First-principles data

[DFT (PBEsol)] BeCd2ZnS4 [R3m]: elastic constant C13 = 49.09 GPa, elastic constant C33 = 145.9 GPa, elastic constant C44 = 20.20 GPa, Poisson's ratio (Hill average) = 0.345, longitudinal speed of sound in a polycrystal = 4.834 km/s, transverse speed of sound in a polycrystal = 2.349 km/s
[DFT (PBEsol)] InB4P4Sb [I-4]: elastic constant C13 = 80.47 GPa, elastic constant C33 = 229.9 GPa, elastic constant C44 = 118.8 GPa, Poisson's ratio (Hill average) = 0.196, Vickers hardness (empirical estimate) = 14.63 GPa, longitudinal speed of sound in a polycrystal = 7.522 km/s
[DFT (r2SCAN)] CsGeH3 [R3m]: elastic constant C13 = 6.36 GPa, elastic constant C33 = 26.93 GPa, elastic constant C44 = 3.14 GPa, Poisson's ratio (Hill average) = 0.359, longitudinal speed of sound in a polycrystal = 2.136 km/s, transverse speed of sound in a polycrystal = 1.003 km/s
[DFT (PBEsol)] LiZn2InO4 [I-42m]: elastic constant C13 = 93.53 GPa, elastic constant C33 = 137.3 GPa, elastic constant C44 = 53.20 GPa, Poisson's ratio (Hill average) = 0.360
[hybrid DFT (HSE06)] Mn2Sn [I4/mmm] (remark: doubtful: it relaxed to a cell whose proportions differ from the given one's by over 8%): elastic constant C13 = 60.90 GPa, elastic constant C33 = 82.09 GPa, elastic constant C44 = 60.28 GPa, largest spin moment on one atom = 4.032 μB, Poisson's ratio (Hill average) = 0.302
[DFT (PBEsol)] IrNiCu2 [P4mm]: elastic constant C13 = 189.3 GPa, elastic constant C33 = 243.3 GPa, elastic constant C44 = 130.0 GPa, Drude plasma energy (mean over directions) = 5.093 eV, Drude plasma energy (in the basal plane) = 5.572 eV, Drude plasma energy (along c) = 3.966 eV
[DFT (PBEsol)] KGeSb [R3m]: elastic constant C13 = 13.28 GPa, elastic constant C33 = 46.93 GPa, elastic constant C44 = 15.52 GPa, Poisson's ratio (Hill average) = 0.232, longitudinal speed of sound in a polycrystal = 3.575 km/s, transverse speed of sound in a polycrystal = 2.114 km/s
[vdW-DF2] Hf2SnSSe5 [P3m1]: elastic constant C13 = 8.44 GPa, elastic constant C33 = 27.16 GPa, elastic constant C44 = 5.30 GPa, Poisson's ratio (Hill average) = 0.258
[DFT (PBEsol)] CdMg6S7 [R3m]: elastic constant C13 = 39.85 GPa, elastic constant C33 = 94.30 GPa, elastic constant C44 = 15.65 GPa, Poisson's ratio (Hill average) = 0.359, longitudinal speed of sound in a polycrystal = 5.729 km/s, transverse speed of sound in a polycrystal = 2.684 km/s
[DFT (PBEsol)] AuInTe2 [R3m]: elastic constant C13 = 29.24 GPa, elastic constant C33 = 69.25 GPa, elastic constant C44 = 8.65 GPa, Drude plasma energy (mean over directions) = 1.881 eV, Drude plasma energy (in the basal plane) = 1.936 eV, Drude plasma energy (along c) = 1.767 eV
[DFT (PBEsol)] LaPd2Sb [R-3m]: elastic constant C13 = 68.98 GPa, elastic constant C33 = 96.52 GPa, elastic constant C44 = 24.73 GPa, Drude plasma energy (mean over directions) = 4.582 eV, Drude plasma energy (in the basal plane) = 4.995 eV, Drude plasma energy (along c) = 3.615 eV
[DFT (PBEsol)] Sr3STe2 [I4/mmm]: elastic constant C13 = 12.30 GPa, elastic constant C33 = 95.90 GPa, elastic constant C44 = 17.23 GPa, Poisson's ratio (Hill average) = 0.240, longitudinal speed of sound in a polycrystal = 3.948 km/s, transverse speed of sound in a polycrystal = 2.310 km/s
[DFT (PBEsol)] Fe3As2 [P-3m1]: elastic constant C13 = 140.6 GPa, elastic constant C33 = 183.0 GPa, elastic constant C44 = 79.08 GPa, largest spin moment on one atom = 0.961 μB, Poisson's ratio (Hill average) = 0.334, longitudinal speed of sound in a polycrystal = 5.497 km/s
[DFT (PBEsol)] ordered GaP0.6As0.4 [R3m]: elastic constant C13 = 36.74 GPa, elastic constant C33 = 161.8 GPa, elastic constant C44 = 43.29 GPa, Poisson's ratio (Hill average) = 0.241, Vickers hardness (empirical estimate) = 7.383 GPa, longitudinal speed of sound in a polycrystal = 5.551 km/s
[optPBE-vdW] AlSnTe3 [P-31m]: elastic constant C13 = 6.27 GPa, elastic constant C33 = 21.63 GPa, elastic constant C44 = 1.03 GPa, Poisson's ratio (Hill average) = 0.342
[hybrid DFT (HSE06)] Ir2CuZn [P4mm]: elastic constant C13 = 152.4 GPa, elastic constant C33 = 205.3 GPa, elastic constant C44 = 108.3 GPa, Poisson's ratio (Hill average) = 0.282, longitudinal speed of sound in a polycrystal = 4.589 km/s, transverse speed of sound in a polycrystal = 2.529 km/s
[DFT (LDA)] Ca3ZnN2O [P4/mmm]: elastic constant C13 = 56.23 GPa, elastic constant C33 = 266.7 GPa, elastic constant C44 = 47.98 GPa, Poisson's ratio (Hill average) = 0.248, longitudinal speed of sound in a polycrystal = 7.240 km/s, transverse speed of sound in a polycrystal = 4.189 km/s
[DFT (PBEsol)] RbSnAs [R3m]: elastic constant C13 = 13.15 GPa, elastic constant C33 = 51.06 GPa, elastic constant C44 = 15.96 GPa, Poisson's ratio (Hill average) = 0.242, longitudinal speed of sound in a polycrystal = 3.288 km/s, transverse speed of sound in a polycrystal = 1.918 km/s
[DFT (PBEsol)] TaRu2Co [P4/mmm]: elastic constant C13 = 241.9 GPa, elastic constant C33 = 405.8 GPa, elastic constant C44 = 194.5 GPa, Drude plasma energy (mean over directions) = 6.569 eV, Drude plasma energy (in the basal plane) = 6.588 eV, Drude plasma energy (along c) = 6.531 eV
[DFT (PBEsol)] SrPdAuAg [I-4m2]: elastic constant C13 = 72.12 GPa, elastic constant C33 = 123.6 GPa, elastic constant C44 = 28.00 GPa, Drude plasma energy (mean over directions) = 5.009 eV, Drude plasma energy (in the basal plane) = 5.046 eV, Drude plasma energy (along c) = 4.934 eV
[rev-vdW-DF2] In2SeBr4 [I4/mmm]: elastic constant C13 = 8.97 GPa, elastic constant C33 = 20.28 GPa, elastic constant C44 = 6.32 GPa, Poisson's ratio (Hill average) = 0.291, longitudinal speed of sound in a polycrystal = 2.358 km/s, transverse speed of sound in a polycrystal = 1.281 km/s
[DFT (PBEsol)] Ca2SbBr [R-3m]: elastic constant C13 = 18.28 GPa, elastic constant C33 = 36.59 GPa, elastic constant C44 = 15.55 GPa, Poisson's ratio (Hill average) = 0.275, longitudinal speed of sound in a polycrystal = 3.563 km/s, transverse speed of sound in a polycrystal = 1.984 km/s
[DFT (PBEsol)] Cd5S3Te2 [I-4m2]: elastic constant C13 = 45.63 GPa, elastic constant C33 = 59.58 GPa, elastic constant C44 = 21.34 GPa, Poisson's ratio (Hill average) = 0.364, longitudinal speed of sound in a polycrystal = 3.677 km/s, transverse speed of sound in a polycrystal = 1.701 km/s
[DFT (LDA)] CsN3 [R-3m]: elastic constant C13 = 21.85 GPa, elastic constant C33 = 40.08 GPa, elastic constant C44 = 0.94 GPa, Poisson's ratio (Hill average) = 0.448, longitudinal speed of sound in a polycrystal = 2.914 km/s, transverse speed of sound in a polycrystal = 0.893 km/s